First-principles data

| Crystal | Symmetry | System | Theory | Remark | Result |
|---|---|---|---|---|---|
| kyawthuite (SbBiO4) | C2/c | - | DFT (LDA) | doubtful: it includes the strain energy of another functional's geometry | formation enthalpy -1.71 eV per atom |
| YLu5WO12 | P1 | - | DFT (r2SCAN) | - | density 9.081 g/cc; average nearest-neighbor distance ⟨dNN⟩ 2.069 angstrom; lattice parameter along the a axis 6.322 angstrom; unit-cell parameter b 6.344 angstrom; lattice constant c 6.358 angstrom; mean Y–neighbor distance (7 nearest neighbors) 2.332 angstrom |
| PbGeP2 | I-42d | - | rev-vdW-DF2 | without LO-TO splitting | top zone-centre optical mode 352 cm-1 |
| Mo3Ni | Pm-3n | - | hybrid DFT (HSE06) | - | Hill-averaged Poisson ratio 0.318; isotropic aggregate VP 6.484 km/s; polycrystalline transverse sound velocity 3.350 km/s; Debye characteristic temperature from elastic data 462.0 K |
| TiPS | P4/nmm | - | DFT (r2SCAN) | - | room-temperature resistivity 50.6 μΩ-cm |
| LaRu | Pm-3m | in the YRu lattice | OFR2 | - | density of states within about 0.2 eV of the Fermi energy 0.708 states/eV per atom; mean carrier speed at the Fermi energy 5.841 10⁵ m/s; direction-averaged ωp 6.106 eV; directionally averaged resistivity–mean free path product 8.469 10⁻¹⁶ Ω m² |
| CsRbNaP | P63mc | - | DFT (r2SCAN) | - | density 3.094 g/cc; average nearest-neighbor distance ⟨dNN⟩ 3.319 angstrom; lattice parameter along the a axis 5.285 angstrom; lattice constant c 12.08 angstrom; mean Rb–neighbor distance (11 nearest neighbors) 3.693 angstrom; mean Cs–neighbor distance (11 nearest neighbors) 3.738 angstrom |
| Y2PdSn | Amm2 | - | SCAN | - | volume 24.8 Å³ per atom |
| Ta2C | R-3m | on the lattice of Hf2C | DFT (r2SCAN) | - | average nearest-neighbor distance ⟨dNN⟩ 2.251 angstrom; average Ta-site bond length (3 nearest neighbors) 2.251 angstrom |
| Cu2Ga | P-3m1 | - | PET-OMAD-S (machine-learned potential) | - | volume 12.4 Å³ per atom |
| La3AgN3 | P4/mmm | - | DFT (r2SCAN) | - | formation enthalpy -1.21 eV per atom |
| CuSi2P3 | Imm2 | biaxially strained by -1% in the (100) plane | DFT (PBEsol) | - | volume 17.5 Å³ per atom |
| aluminium monoxycarbide | R-3m | - | B3LYP | doubtful: it includes the strain energy of another functional's geometry | total energy with respect to the P-4m2 structure 48.43 meV/atom |
| ZnHgSn2As4 | I-4 | - | DFT (LDA) | - | formation enthalpy -0.07 eV per atom |
| LaRuSi3 | I4mm | - | PET-MAD-S 1.6 (machine-learned potential) | - | volume 18.0 Å³ per atom |
| Al2Ga2NAs3 | Cm | - | PET-OMAD-S (machine-learned potential) | - | formation enthalpy -0.34 eV per atom |